Calculated properties

| Compound | Symmetry | Case | Method | Bulk modulus [GPa] |
|---|---|---|---|---|
| SnRhNa2O6 | P21/c | - | r2SCAN | 136 |
| Mn3SiB | Pm-3m | - | r2SCAN | 76 |
| HfSc3H8 | I4/mmm | - | r2SCAN | 114 |
| SnAc6PbRb2Te6 | Fm-3m | - | r2SCAN+rVV10 | 44 |
| Co2Pd14S7 | Fmm2 | - | PBEsol | 156 |
| D8m Cr5Si3 | - | no spin | r2SCAN | 247 |
| scandium orthoniobate | I41md | - | r2SCAN | 203 |
| MnTa5Ti2 | Pn-3m | - | r2SCAN | 163 |
| Mn2BiO6 | P-31m | - | r2SCAN+U | 176 |
| CoNi | R-3m | - | r2SCAN | 215 |
| Rb3SeS2 | Pbam | - | r2SCAN+rVV10 | 21 |
| FeHfTe2 | P3m1 | - | r2SCAN | 27 |
| In2CuNaTe4 | I-4 | - | r2SCAN+rVV10 | 38 |
| PBr5 | F-43m | - | r2SCAN | 7 |
| Zr2Ti2VMn5Ni2 | Cm | - | r2SCAN | 97 |
| Mn3Co4Pd | Amm2 | - | r2SCAN | 161 |